Relaxed structures from a DFT study of Ti substituting for Ni at the Σ11 (113)[1-10] symmetric tilt grain boundary in fluorite NiSi2

They can include metastable forms and reference structures, such as a clean host or a free molecule. Learned potentials proposed many of the starting structures, and made any amorphous part.

A periodic cell (Ni41Si84Ti), relaxed in r2SCAN with the first 21 atoms held:
126
Lattice="5.7128 -6.3158 0 5.7128 6.3158 0 0 0 23.3645" pbc="T T T"
Si 3.197 -3.366 0
Si 7.006 -3.366 0
Si 5.135 -1.866 0
Si 8.944 -1.866 0
Ni 1.745 0.496 0
Ni 5.553 0.496 0
Ni 9.362 0.496 0
Si 5.102 2.95 0
Si 7.039 4.45 0
Si 3.672 -0.09 1.33
Si 7.48 -0.09 1.33
Si 11.289 -0.09 1.33
Ni 3.865 -2.356 1.942
Ni 7.674 -2.356 1.942
Ni 5.769 3.96 1.942
Ni 3.865 -2.356 21.422
Ni 7.674 -2.356 21.422
Ni 5.769 3.96 21.422
Si 3.672 -0.09 22.034
Si 7.48 -0.09 22.034
Si 11.289 -0.09 22.034
Si 1.853 1.622 2.094
Si 5.664 1.624 2.092
Si 9.481 1.623 2.095
Si 5.74 -2.881 3.073
Si 3.832 3.427 3.066
Si 7.642 3.436 3.063
Ni 3.774 1.073 3.347
Ni 7.59 1.083 3.346
Ni 5.69 -5.223 3.381
Si 3.798 -1.193 3.872
Si 7.6 -1.189 3.868
Si 5.698 5.138 3.854
Si 1.893 0.544 4.608
Si 5.686 0.522 4.565
Si 9.491 0.536 4.585
Ni 1.889 -1.718 5.139
Ni 9.505 -1.718 5.128
Ni 5.708 -1.73 5.154
Si 5.698 -4.032 5.402
Si 3.779 2.282 5.356
Si 7.586 2.282 5.351
Si 3.787 -2.315 6.328
Si 5.69 4.044 6.294
Si 7.622 -2.292 6.362
Ni 5.675 1.701 6.515
Ni 1.918 1.732 6.596
Ni 9.472 1.715 6.563
Si 5.685 -0.558 7.13
Si 1.906 -0.522 7.11
Si 9.484 -0.525 7.102
Si 5.693 -5.074 7.835
Si 7.553 1.174 7.824
Si 3.795 1.159 7.964
Ni 3.768 -1.193 8.323
Ni 5.693 5.31 8.278
Ni 7.622 -1.098 8.353
Si 5.585 2.966 8.5
Si 3.683 -3.51 8.69
Si 7.681 -3.472 8.755
Si 1.806 -1.683 9.563
Si 5.703 -1.599 9.573
Si 9.54 -1.572 9.618
Ni 7.319 2.354 9.746
Ni 5.641 -3.932 9.795
Si 5.701 -6.247 10.358
Si 3.684 -0.222 10.404
Si 7.589 0.153 10.358
Ti 4.154 2.198 10.36
Si 6.339 -2.726 11.645
Si 4.305 -4.35 11.674
Si 8.695 -2.489 11.729
Ni 1.841 -0.741 11.735
Ni 5.673 -0.4 11.68
Ni 9.464 -0.285 11.734
Si 8.022 3.265 11.7
Si 2.057 1.524 12.053
Si 5.968 1.902 12.145
Si 5.703 -6.295 12.983
Si 3.802 -0.004 12.989
Si 7.606 0.164 13.041
Ni 3.839 2.369 13.417
Ni 5.823 -3.997 13.496
Ni 7.552 2.344 13.739
Si 1.885 -1.692 13.84
Si 5.737 -1.615 13.76
Si 9.52 -1.564 13.787
Si 3.858 -3.459 14.685
Si 7.666 -3.423 14.707
Si 5.652 2.922 14.736
Ni 3.834 -1.106 15.012
Ni 7.619 -1.099 15.036
Ni 5.692 5.25 15.044
Si 5.733 -5.118 15.504
Si 3.837 1.19 15.453
Si 7.626 1.158 15.609
Si 1.918 -0.554 16.238
Si 5.719 -0.541 16.265
Si 9.516 -0.519 16.271
Ni 1.937 1.712 16.75
Ni 5.686 1.729 16.794
Ni 9.552 1.735 16.798
Si 3.823 -2.284 17.027
Si 7.624 -2.294 17.044
Si 5.707 4.039 17.049
Si 5.737 -4.03 17.99
Si 3.801 2.287 18.01
Si 7.618 2.292 17.987
Ni 1.909 -1.719 18.212
Ni 5.722 -1.723 18.227
Ni 9.517 -1.713 18.227
Si 1.908 0.538 18.763
Si 5.697 0.536 18.782
Si 9.524 0.544 18.782
Si 3.81 -1.191 19.498
Si 7.614 -1.181 19.507
Si 5.715 5.13 19.502
Ni 5.712 -5.23 19.994
Ni 3.789 1.081 20.01
Ni 7.601 1.093 19.991
Si 5.745 -2.881 20.301
Si 3.836 3.434 20.302
Si 7.647 3.442 20.296
Si 1.866 1.624 21.276
Si 5.675 1.623 21.271
Si 9.487 1.625 21.264

A periodic cell (Ni41Si84Ti), relaxed in r2SCAN with the first 21 atoms held:
126
Lattice="5.7128 -6.3158 0 5.7128 6.3158 0 0 0 23.3645" pbc="T T T"
Si 3.197 -3.366 0
Si 7.006 -3.366 0
Si 5.135 -1.866 0
Si 8.944 -1.866 0
Ni 1.745 0.496 0
Ni 5.553 0.496 0
Ni 9.362 0.496 0
Si 5.102 2.95 0
Si 7.039 4.45 0
Si 3.672 -0.09 1.33
Si 7.48 -0.09 1.33
Si 11.289 -0.09 1.33
Ni 3.865 -2.356 1.942
Ni 7.674 -2.356 1.942
Ni 5.769 3.96 1.942
Ni 3.865 -2.356 21.422
Ni 7.674 -2.356 21.422
Ni 5.769 3.96 21.422
Si 3.672 -0.09 22.034
Si 7.48 -0.09 22.034
Si 11.289 -0.09 22.034
Si 1.872 1.626 2.085
Si 5.675 1.627 2.086
Si 9.476 1.626 2.085
Si 5.748 -2.875 3.047
Si 3.835 3.448 3.07
Si 7.646 3.439 3.052
Ni 5.691 -5.232 3.33
Ni 7.595 1.093 3.346
Ni 3.8 1.092 3.356
Si 3.814 -1.18 3.853
Si 7.63 -1.178 3.85
Si 5.707 5.136 3.859
Si 1.889 0.531 4.541
Si 9.514 0.543 4.561
Si 5.708 0.55 4.587
Ni 1.909 -1.718 5.122
Ni 5.743 -1.716 5.124
Ni 9.518 -1.698 5.169
Si 5.714 -4.017 5.309
Si 3.8 2.303 5.356
Si 7.605 2.294 5.354
Si 3.816 -2.255 6.312
Si 5.723 4.041 6.316
Si 7.627 -2.244 6.418
Ni 1.873 1.712 6.483
Ni 9.553 1.755 6.497
Ni 5.702 1.738 6.559
Si 5.725 -0.583 7.048
Si 1.88 -0.526 7.083
Si 9.448 -0.523 7.168
Si 5.718 -5.129 7.782
Si 3.711 1.223 7.767
Si 7.745 1.176 7.764
Ni 3.743 -1.059 8.311
Ni 5.698 5.261 8.334
Si 3.8 -3.399 8.596
Si 7.569 -3.376 8.562
Si 5.676 3.015 8.621
Ti 5.805 0.604 9.202
Si 5.738 -1.789 9.601
Si 1.912 -1.611 9.608
Si 9.523 -1.598 9.604
Ni 5.658 -4.012 9.734
Ni 3.702 2.411 9.717
Ni 7.613 2.398 9.725
Si 0.117 0.079 10.383
Si 3.759 0.072 10.417
Si 7.838 -0.089 10.454
Si 6.274 1.88 11.647
Si 4.374 -4.442 11.699
Si 6.318 -2.967 11.712
Ni 2.018 -0.499 11.739
Si 2.478 1.892 11.704
Si 4.437 3.399 11.678
Si 8.218 3.376 11.697
Ni 5.838 -0.53 11.768
Ni 9.71 -0.47 11.768
Si 7.734 0.086 13.035
Si 0.135 0.105 13.068
Si 3.917 0.081 13.06
Ni 7.529 2.341 13.623
Ni 3.759 2.351 13.623
Ni 5.639 -3.956 13.655
Si 1.926 -1.643 13.804
Si 5.731 -1.636 13.809
Si 9.557 -1.632 13.807
Si 7.586 -3.433 14.744
Si 3.753 -3.438 14.753
Si 5.671 2.883 14.765
Ni 7.631 -1.091 15.049
Ni 3.804 -1.095 15.064
Ni 5.726 5.226 15.067
Si 7.599 1.179 15.549
Si 5.698 -5.134 15.563
Si 3.799 1.179 15.551
Si 1.904 -0.535 16.279
Si 5.714 -0.54 16.261
Si 9.524 -0.537 16.269
Ni 1.889 1.719 16.825
Ni 5.693 1.711 16.833
Ni 9.494 1.716 16.829
Si 7.624 -2.292 17.047
Si 3.809 -2.296 17.055
Si 5.718 4.019 17.057
Si 5.693 -4.025 18.012
Si 3.79 2.288 18.02
Si 7.596 2.287 18.021
Ni 1.908 -1.722 18.24
Ni 5.719 -1.719 18.23
Ni 9.527 -1.721 18.233
Si 1.889 0.532 18.796
Si 5.695 0.531 18.801
Si 9.502 0.532 18.798
Si 3.809 -1.185 19.506
Si 7.615 -1.185 19.505
Si 5.71 5.132 19.508
Ni 5.69 -5.23 20.011
Ni 3.784 1.083 20.019
Ni 7.593 1.083 20.019
Si 5.741 -2.881 20.307
Si 3.836 3.433 20.308
Si 7.645 3.431 20.312
Si 1.861 1.625 21.276
Si 5.671 1.625 21.275
Si 9.48 1.626 21.274

A periodic cell (Ni41Si84Ti), relaxed in r2SCAN with the first 21 atoms held:
126
Lattice="5.7128 -6.3158 0 5.7128 6.3158 0 0 0 23.3645" pbc="T T T"
Si 3.197 -3.366 0
Si 7.006 -3.366 0
Si 5.135 -1.866 0
Si 8.944 -1.866 0
Ni 1.745 0.496 0
Ni 5.553 0.496 0
Ni 9.362 0.496 0
Si 5.102 2.95 0
Si 7.039 4.45 0
Si 3.672 -0.09 1.33
Si 7.48 -0.09 1.33
Si 11.289 -0.09 1.33
Ni 3.865 -2.356 1.942
Ni 7.674 -2.356 1.942
Ni 5.769 3.96 1.942
Ni 3.865 -2.356 21.422
Ni 7.674 -2.356 21.422
Ni 5.769 3.96 21.422
Si 3.672 -0.09 22.034
Si 7.48 -0.09 22.034
Si 11.289 -0.09 22.034
Si 1.864 1.628 2.087
Si 5.669 1.627 2.083
Si 9.482 1.63 2.089
Si 5.741 -2.885 3.04
Si 3.839 3.443 3.05
Si 7.648 3.439 3.05
Ni 5.693 -5.229 3.345
Ni 3.786 1.097 3.349
Ni 7.592 1.091 3.34
Si 3.802 -1.172 3.84
Si 7.618 -1.177 3.848
Si 5.716 5.137 3.851
Si 1.889 0.542 4.561
Si 5.697 0.543 4.559
Si 9.504 0.545 4.559
Ni 1.92 -1.708 5.116
Ni 5.701 -1.714 5.088
Ni 9.531 -1.703 5.117
Si 5.697 -4.015 5.34
Si 3.794 2.31 5.341
Si 7.606 2.303 5.336
Si 3.82 -2.281 6.304
Si 7.61 -2.283 6.264
Si 5.725 4.043 6.29
Ni 1.891 1.737 6.526
Ni 5.7 1.744 6.524
Ni 9.509 1.73 6.521
Si 5.691 -0.519 7.042
Si 1.928 -0.519 7.079
Si 9.53 -0.524 7.09
Si 5.705 -5.113 7.811
Si 3.805 1.179 7.777
Si 7.608 1.22 7.797
Ni 7.577 -1.069 8.205
Ni 3.834 -1.075 8.303
Ni 5.753 5.248 8.268
Si 3.787 -3.411 8.597
Si 7.61 -3.407 8.604
Si 5.662 2.919 8.599
Si 9.532 -1.678 9.454
Si 1.945 -1.557 9.569
Si 5.763 -1.598 9.562
Ni 5.675 -3.914 9.709
Ni 3.766 2.297 9.71
Ni 7.556 2.445 9.706
Si 7.648 0.17 10.182
Si 0.203 0.129 10.33
Si 3.983 0.079 10.341
Si 4.342 -4.293 11.666
Si 6.343 -2.908 11.68
Ni 2.128 -0.459 11.679
Ni 5.923 -0.511 11.681
Ti 9.546 -0.495 11.694
Si 2.484 1.889 11.681
Si 6.316 1.862 11.677
Si 4.489 3.319 11.683
Si 8.203 3.484 11.681
Si 0.212 0.124 13.031
Si 3.98 0.078 13.025
Si 7.632 0.163 13.19
Ni 5.668 -3.923 13.648
Ni 3.761 2.293 13.656
Ni 7.555 2.439 13.655
Si 1.945 -1.561 13.791
Si 5.755 -1.606 13.8
Si 9.521 -1.688 13.921
Si 3.783 -3.416 14.769
Si 7.602 -3.413 14.76
Si 5.66 2.912 14.765
Ni 3.83 -1.08 15.061
Ni 5.75 5.243 15.092
Ni 7.566 -1.077 15.165
Si 5.702 -5.119 15.55
Si 3.801 1.174 15.588
Si 7.603 1.215 15.567
Si 1.924 -0.522 16.285
Si 5.683 -0.523 16.326
Si 9.524 -0.528 16.272
Ni 1.886 1.734 16.837
Ni 5.696 1.74 16.84
Ni 9.505 1.725 16.841
Si 3.816 -2.285 17.061
Si 7.604 -2.289 17.105
Si 5.722 4.04 17.074
Si 5.693 -4.016 18.024
Si 3.79 2.309 18.021
Si 7.603 2.3 18.029
Ni 1.917 -1.71 18.249
Ni 9.528 -1.705 18.246
Ni 5.697 -1.716 18.28
Si 1.887 0.539 18.803
Si 5.695 0.541 18.806
Si 9.503 0.543 18.804
Si 3.798 -1.172 19.525
Si 7.615 -1.178 19.516
Si 5.713 5.137 19.513
Ni 5.691 -5.228 20.02
Ni 3.784 1.097 20.015
Ni 7.591 1.09 20.025
Si 5.74 -2.886 20.325
Si 3.838 3.442 20.314
Si 7.647 3.437 20.314
Si 1.862 1.628 21.278
Si 5.668 1.627 21.281
Si 9.48 1.63 21.276

A periodic cell (Ni41Si84Ti), relaxed in r2SCAN with the first 21 atoms held:
126
Lattice="5.7128 -6.3158 0 5.7128 6.3158 0 0 0 23.3645" pbc="T T T"
Si 3.197 -3.366 0
Si 7.006 -3.366 0
Si 5.135 -1.866 0
Si 8.944 -1.866 0
Ni 1.745 0.496 0
Ni 5.553 0.496 0
Ni 9.362 0.496 0
Si 5.102 2.95 0
Si 7.039 4.45 0
Si 3.672 -0.09 1.33
Si 7.48 -0.09 1.33
Si 11.289 -0.09 1.33
Ni 3.865 -2.356 1.942
Ni 7.674 -2.356 1.942
Ni 5.769 3.96 1.942
Ni 3.865 -2.356 21.422
Ni 7.674 -2.356 21.422
Ni 5.769 3.96 21.422
Si 3.672 -0.09 22.034
Si 7.48 -0.09 22.034
Si 11.289 -0.09 22.034
Si 1.836 1.628 2.082
Si 5.646 1.627 2.085
Si 9.442 1.627 2.084
Si 5.729 -2.872 3.045
Si 3.83 3.443 3.054
Si 7.634 3.441 3.063
Ni 5.645 -5.227 3.321
Ni 3.752 1.094 3.333
Ni 7.55 1.1 3.359
Si 7.581 -1.161 3.834
Si 3.762 -1.172 3.851
Si 5.678 5.137 3.854
Si 1.842 0.527 4.528
Si 9.468 0.548 4.563
Si 5.641 0.57 4.583
Ni 1.862 -1.716 5.131
Ni 5.664 -1.684 5.109
Ni 9.497 -1.698 5.117
Si 5.612 -4.005 5.305
Si 3.72 2.304 5.334
Si 7.521 2.302 5.371
Si 7.569 -2.234 6.226
Si 3.773 -2.277 6.318
Ni 1.789 1.72 6.445
Si 5.662 4.05 6.352
Ni 9.445 1.735 6.525
Ni 5.584 1.768 6.561
Si 1.831 -0.542 7.105
Si 5.621 -0.478 7.078
Si 9.476 -0.513 7.099
Si 5.625 -5.15 7.779
Si 7.523 1.25 7.791
Si 3.674 1.225 7.854
Ni 7.554 -0.99 8.249
Ni 3.755 -1.09 8.304
Si 7.454 -3.303 8.36
Ni 5.628 5.212 8.362
Si 3.746 -3.447 8.63
Si 5.457 2.845 8.742
Si 5.716 -1.584 9.521
Si 9.44 -1.663 9.637
Si 1.89 -1.624 9.583
Ni 5.72 -3.936 9.702
Ni 7.474 2.384 9.735
Ti 2.931 2.142 10.2
Si 0.191 0.111 10.324
Si 7.781 0.137 10.326
Si 4.039 -0.095 10.437
Si 6.49 -2.885 11.558
Si 4.46 -4.382 11.66
Ni 2.131 -0.499 11.719
Ni 5.993 -0.52 11.71
Ni 9.766 -0.417 11.699
Si 6.27 1.883 11.713
Si 8.258 3.363 11.658
Si 4.351 3.382 11.786
Si 2.156 1.71 12.552
Si 0.187 0.046 13.013
Si 7.843 0.119 13.022
Si 4.078 0.058 13.059
Ni 5.844 -3.974 13.559
Ni 7.643 2.366 13.631
Si 2.028 -1.642 13.799
Si 5.853 -1.64 13.783
Si 9.643 -1.611 13.805
Ni 3.875 2.345 13.814
Si 3.901 -3.46 14.711
Si 7.679 -3.398 14.827
Si 5.809 2.892 14.814
Ni 7.716 -1.084 15.05
Ni 5.814 5.255 15.044
Ni 3.925 -1.126 15.063
Si 5.775 -5.124 15.55
Si 7.685 1.188 15.553
Si 3.909 1.136 15.663
Si 2 -0.543 16.266
Si 5.811 -0.541 16.283
Si 9.609 -0.534 16.273
Ni 1.944 1.72 16.834
Ni 9.585 1.716 16.815
Ni 5.795 1.71 16.881
Si 3.881 -2.305 17.052
Si 7.686 -2.276 17.082
Si 5.789 4.031 17.059
Si 5.754 -4.029 18.028
Si 3.859 2.286 18.03
Si 7.689 2.293 18.03
Ni 1.971 -1.713 18.235
Ni 5.775 -1.724 18.246
Ni 9.589 -1.72 18.236
Si 1.927 0.534 18.809
Si 5.747 0.525 18.829
Si 9.554 0.535 18.795
Si 3.853 -1.183 19.509
Si 7.666 -1.181 19.517
Si 5.76 5.132 19.512
Ni 5.724 -5.233 20.023
Ni 3.82 1.085 20.022
Ni 7.646 1.084 20.024
Si 5.752 -2.884 20.318
Si 3.85 3.437 20.314
Si 7.66 3.437 20.311
Si 1.887 1.627 21.28
Si 5.701 1.628 21.276
Si 9.51 1.629 21.283

A slab (Ni41Si84Ti), relaxed in r2SCAN with the first 21 atoms held:
126
Lattice="5.7128 -6.3158 0 5.7128 6.3158 0 0 0 35.05" pbc="T T F"
Ni 3.911 -2.376 16.39
Ni 7.72 -2.376 16.39
Ni 5.816 3.94 16.39
Si 3.719 -0.104 16.989
Si 7.528 -0.104 16.989
Si 5.624 6.212 16.989
Si 3.239 -3.394 18.323
Si 7.047 -3.394 18.323
Si 5.179 -1.893 18.329
Si 8.988 -1.893 18.329
Ni 1.791 0.472 18.328
Ni 5.599 0.472 18.328
Ni 9.408 0.472 18.328
Si 5.143 2.922 18.323
Si 7.084 4.423 18.329
Si 3.718 -0.099 19.673
Si 7.527 -0.099 19.673
Si 5.623 6.217 19.673
Ni 3.9 -2.373 20.252
Ni 7.709 -2.373 20.252
Ni 5.804 3.943 20.252
Si 5.751 -2.816 6.496
Si 3.847 3.501 6.496
Si 7.656 3.501 6.496
Ni 1.943 -0.483 6.909
Ni 5.752 -0.483 6.909
Ni 9.56 -0.483 6.909
Si 1.937 1.875 7.084
Si 5.746 1.875 7.084
Si 9.554 1.875 7.084
Si 5.752 -6.23 7.939
Si 3.848 0.085 7.939
Si 7.657 0.086 7.939
Ni 5.747 -3.958 8.575
Ni 3.842 2.357 8.575
Ni 7.651 2.358 8.575
Si 1.941 -1.66 8.811
Si 5.749 -1.661 8.811
Si 9.558 -1.661 8.81
Si 3.843 -3.406 9.694
Si 7.651 -3.406 9.694
Si 5.747 2.909 9.694
Ni 3.846 -1.091 10.037
Ni 7.655 -1.09 10.037
Ni 5.75 5.225 10.038
Si 5.743 -5.143 10.488
Si 3.838 1.172 10.489
Si 7.647 1.172 10.489
Si 1.942 -0.552 11.232
Si 5.75 -0.552 11.232
Si 9.559 -0.552 11.232
Ni 1.932 1.724 11.745
Ni 5.741 1.723 11.745
Ni 9.549 1.724 11.746
Si 3.851 -2.286 12.031
Si 7.66 -2.286 12.031
Si 5.755 4.029 12.031
Si 5.741 -4.032 12.958
Si 3.836 2.284 12.956
Si 7.645 2.283 12.957
Ni 1.947 -1.726 13.213
Ni 5.755 -1.725 13.214
Ni 9.564 -1.725 13.213
Si 1.932 0.533 13.732
Si 5.742 0.533 13.733
Si 9.55 0.533 13.733
Si 3.847 -1.197 14.479
Si 7.656 -1.197 14.479
Si 5.752 5.118 14.478
Ni 5.735 -5.24 14.961
Ni 3.83 1.075 14.958
Ni 7.64 1.076 14.96
Si 5.787 -2.892 15.271
Si 3.884 3.423 15.271
Si 7.692 3.423 15.27
Si 1.907 1.607 16.231
Si 5.714 1.606 16.231
Si 9.522 1.608 16.232
Si 1.905 1.611 20.418
Si 5.704 1.608 20.417
Si 9.511 1.611 20.431
Si 5.776 -2.898 21.352
Si 3.876 3.431 21.384
Si 7.675 3.431 21.385
Ni 5.741 -5.235 21.692
Ni 3.826 1.087 21.703
Ni 7.615 1.092 21.717
Si 3.813 -1.196 22.164
Si 7.651 -1.191 22.167
Si 5.741 5.118 22.172
Si 1.93 0.529 22.925
Si 9.55 0.535 22.908
Si 5.718 0.557 22.963
Ni 1.916 -1.733 23.448
Ni 5.723 -1.728 23.38
Ni 9.568 -1.718 23.438
Si 5.739 -4.022 23.687
Si 3.833 2.294 23.709
Si 7.608 2.285 23.732
Si 3.842 -2.288 24.62
Si 7.626 -2.277 24.569
Si 5.736 4.04 24.671
Ni 1.915 1.746 24.897
Ni 9.569 1.738 24.87
Ni 5.689 1.751 25.004
Si 5.708 -0.574 25.326
Si 1.932 -0.552 25.421
Si 9.589 -0.529 25.418
Si 7.72 1.225 26.106
Si 5.742 -5.166 26.157
Si 3.699 1.251 26.233
Ni 7.614 -1.023 26.442
Ni 3.847 -1.121 26.565
Ni 5.756 5.219 26.666
Si 3.962 -3.448 27.032
Si 7.797 -3.303 27.051
Si 5.758 3.023 27.23
Ti 5.647 0.604 27.692
Si 1.993 -1.744 27.849
Si 9.465 -1.645 27.804
Si 5.835 -1.803 27.947
Ni 5.923 -3.995 28.026
Ni 7.774 2.309 28.046
Si 3.278 0.246 28.51
Si 7.993 0.088 28.55
Si 0.821 0.248 28.674

A slab (Ni41Si84Ti), relaxed in r2SCAN with the first 21 atoms held:
126
Lattice="5.7128 -6.3158 0 5.7128 6.3158 0 0 0 35.05" pbc="T T F"
Ni 3.911 -2.376 16.39
Ni 7.72 -2.376 16.39
Ni 5.816 3.94 16.39
Si 3.719 -0.104 16.989
Si 7.528 -0.104 16.989
Si 5.624 6.212 16.989
Si 3.239 -3.394 18.323
Si 7.047 -3.394 18.323
Si 5.179 -1.893 18.329
Si 8.988 -1.893 18.329
Ni 1.791 0.472 18.328
Ni 5.599 0.472 18.328
Ni 9.408 0.472 18.328
Si 5.143 2.922 18.323
Si 7.084 4.423 18.329
Si 3.718 -0.099 19.673
Si 7.527 -0.099 19.673
Si 5.623 6.217 19.673
Ni 3.9 -2.373 20.252
Ni 7.709 -2.373 20.252
Ni 5.804 3.943 20.252
Ti 9.586 -0.475 6.384
Si 5.786 -2.762 6.509
Si 3.845 3.289 6.493
Si 7.611 3.561 6.51
Ni 1.866 -0.466 6.93
Ni 5.823 -0.47 6.93
Si 9.551 2.039 7.03
Si 1.901 1.847 7.107
Si 5.773 1.841 7.112
Si 3.845 0.036 7.925
Si 5.684 -6.214 7.994
Si 7.735 0.094 7.97
Ni 5.737 -3.936 8.581
Ni 3.839 2.318 8.59
Ni 7.656 2.379 8.573
Si 9.563 -1.631 8.702
Si 1.94 -1.642 8.825
Si 5.754 -1.642 8.825
Si 3.839 -3.396 9.712
Si 7.659 -3.406 9.694
Si 5.736 2.907 9.694
Ni 7.673 -1.095 10.035
Ni 5.737 5.217 10.042
Ni 3.846 -1.097 10.051
Si 5.734 -5.144 10.492
Si 3.837 1.16 10.501
Si 7.655 1.173 10.487
Si 1.935 -0.553 11.234
Si 5.759 -0.554 11.231
Si 9.559 -0.559 11.234
Ni 1.923 1.719 11.743
Ni 5.748 1.717 11.742
Ni 9.548 1.719 11.753
Si 3.851 -2.29 12.04
Si 7.667 -2.291 12.028
Si 5.747 4.022 12.031
Si 3.836 2.281 12.95
Si 5.739 -4.032 12.961
Si 7.644 2.282 12.961
Ni 1.941 -1.728 13.211
Ni 5.761 -1.726 13.208
Ni 9.563 -1.732 13.218
Si 1.93 0.528 13.734
Si 5.746 0.529 13.733
Si 9.55 0.526 13.736
Si 3.847 -1.199 14.476
Si 7.656 -1.198 14.48
Si 5.75 5.117 14.481
Ni 5.734 -5.24 14.961
Ni 3.832 1.074 14.952
Ni 7.641 1.076 14.962
Si 5.788 -2.892 15.271
Si 3.883 3.419 15.275
Si 7.691 3.423 15.271
Si 1.907 1.608 16.231
Si 5.713 1.607 16.231
Si 9.524 1.608 16.233
Si 1.896 1.614 20.426
Si 5.704 1.614 20.426
Si 9.513 1.614 20.427
Si 5.775 -2.888 21.382
Si 3.871 3.427 21.382
Si 7.679 3.428 21.382
Ni 5.724 -5.226 21.699
Ni 3.819 1.089 21.699
Ni 7.627 1.089 21.699
Si 3.832 -1.188 22.165
Si 7.641 -1.188 22.164
Si 5.737 5.128 22.164
Si 1.921 0.548 22.939
Si 5.73 0.548 22.939
Si 9.538 0.549 22.939
Ni 1.93 -1.716 23.413
Ni 5.739 -1.716 23.413
Ni 9.547 -1.716 23.413
Si 5.727 -4.016 23.711
Si 3.823 2.3 23.711
Si 7.631 2.3 23.711
Si 3.834 -2.265 24.616
Si 7.643 -2.265 24.616
Si 5.739 4.051 24.616
Ni 1.918 1.76 24.918
Ni 5.727 1.76 24.917
Ni 9.535 1.76 24.918
Si 1.93 -0.529 25.398
Si 5.739 -0.529 25.398
Si 9.547 -0.529 25.398
Si 5.729 -5.104 26.185
Si 3.824 1.212 26.185
Si 7.633 1.212 26.184
Ni 3.834 -1.062 26.528
Ni 7.643 -1.062 26.528
Ni 5.739 5.254 26.528
Si 3.832 -3.353 27.044
Si 7.641 -3.353 27.044
Si 5.737 2.963 27.044
Si 1.925 -1.544 27.978
Si 5.734 -1.544 27.978
Si 9.542 -1.544 27.978
Ni 5.736 -3.907 28.075
Ni 3.832 2.409 28.074
Ni 7.64 2.409 28.075
Si 5.74 -6.203 28.563
Si 3.835 0.113 28.563
Si 7.644 0.113 28.562

A slab (Ni41Si84Ti), relaxed in r2SCAN with the first 21 atoms held:
126
Lattice="5.7128 -6.3158 0 5.7128 6.3158 0 0 0 35.05" pbc="T T F"
Ni 3.911 -2.376 16.39
Ni 7.72 -2.376 16.39
Ni 5.816 3.94 16.39
Si 3.719 -0.104 16.989
Si 7.528 -0.104 16.989
Si 5.624 6.212 16.989
Si 3.239 -3.394 18.323
Si 7.047 -3.394 18.323
Si 5.179 -1.893 18.329
Si 8.988 -1.893 18.329
Ni 1.791 0.472 18.328
Ni 5.599 0.472 18.328
Ni 9.408 0.472 18.328
Si 5.143 2.922 18.323
Si 7.084 4.423 18.329
Si 3.718 -0.099 19.673
Si 7.527 -0.099 19.673
Si 5.623 6.217 19.673
Ni 3.9 -2.373 20.252
Ni 7.709 -2.373 20.252
Ni 5.804 3.943 20.252
Si 5.751 -2.816 6.495
Si 3.846 3.5 6.495
Si 7.655 3.5 6.495
Ni 1.942 -0.483 6.908
Ni 5.751 -0.483 6.908
Ni 9.56 -0.483 6.908
Si 1.937 1.874 7.083
Si 5.745 1.875 7.083
Si 9.554 1.874 7.083
Si 5.752 -6.231 7.938
Si 3.847 0.085 7.938
Si 7.656 0.085 7.938
Ni 5.746 -3.959 8.575
Ni 3.842 2.357 8.575
Ni 7.651 2.357 8.575
Si 1.94 -1.661 8.81
Si 5.749 -1.661 8.81
Si 9.558 -1.661 8.81
Si 3.842 -3.406 9.694
Si 7.651 -3.406 9.694
Si 5.747 2.909 9.694
Ni 3.846 -1.091 10.037
Ni 7.654 -1.091 10.037
Ni 5.75 5.225 10.037
Si 5.742 -5.143 10.488
Si 3.838 1.172 10.488
Si 7.647 1.172 10.488
Si 1.941 -0.552 11.231
Si 5.75 -0.552 11.231
Si 9.558 -0.552 11.232
Ni 1.932 1.723 11.745
Ni 5.74 1.723 11.745
Ni 9.549 1.723 11.745
Si 3.851 -2.286 12.03
Si 7.659 -2.286 12.031
Si 5.755 4.029 12.031
Si 5.74 -4.032 12.956
Si 3.836 2.284 12.957
Si 7.645 2.284 12.956
Ni 1.946 -1.725 13.213
Ni 5.755 -1.725 13.212
Ni 9.563 -1.726 13.213
Si 1.933 0.533 13.732
Si 5.741 0.532 13.732
Si 9.55 0.532 13.732
Si 3.847 -1.197 14.478
Si 7.655 -1.198 14.478
Si 5.752 5.119 14.479
Ni 5.735 -5.24 14.959
Ni 3.83 1.076 14.96
Ni 7.639 1.075 14.959
Si 5.787 -2.893 15.27
Si 3.883 3.423 15.271
Si 7.692 3.423 15.27
Si 1.905 1.607 16.232
Si 5.714 1.607 16.232
Si 9.523 1.607 16.232
Si 1.898 1.613 20.423
Si 5.706 1.613 20.424
Si 9.515 1.613 20.426
Si 5.777 -2.889 21.381
Si 3.871 3.422 21.381
Si 7.678 3.425 21.378
Ni 5.728 -5.227 21.701
Ni 3.822 1.081 21.694
Ni 7.628 1.087 21.7
Si 3.835 -1.194 22.171
Si 7.643 -1.189 22.162
Si 5.735 5.128 22.162
Si 1.93 0.545 22.94
Si 5.727 0.542 22.938
Si 9.541 0.545 22.933
Ni 1.924 -1.72 23.417
Ni 5.749 -1.722 23.421
Ni 9.548 -1.719 23.412
Si 5.737 -4.019 23.708
Si 3.826 2.291 23.706
Si 7.63 2.299 23.706
Si 3.835 -2.279 24.605
Si 7.652 -2.261 24.622
Si 5.735 4.054 24.614
Ni 5.722 1.749 24.912
Ni 1.935 1.752 24.917
Ni 9.538 1.754 24.908
Si 1.936 -0.53 25.399
Si 5.735 -0.534 25.4
Si 9.546 -0.519 25.387
Si 5.736 -5.084 26.17
Si 7.635 1.234 26.173
Si 3.833 1.238 26.293
Ni 3.833 -1.097 26.506
Ni 7.651 -1.04 26.541
Ni 5.731 5.276 26.53
Si 7.711 -3.357 26.992
Si 5.682 2.967 26.974
Si 3.832 -3.39 27.057
Si 1.898 -1.564 27.966
Si 5.758 -1.57 27.962
Ni 5.805 -3.885 28.053
Si 9.546 -1.339 28.073
Ni 7.572 2.435 28.055
Si 5.774 -6.137 28.547
Si 7.604 0.185 28.548
Si 3.833 -0.108 28.581
Ti 3.858 2.437 28.586
